Simulation summary

monoclinic Mg7ZnO8 [P2/m], +2.4% shear strain between [100] and [010] | DFT-PBEsol | mean electron mass: 0.34 electron masses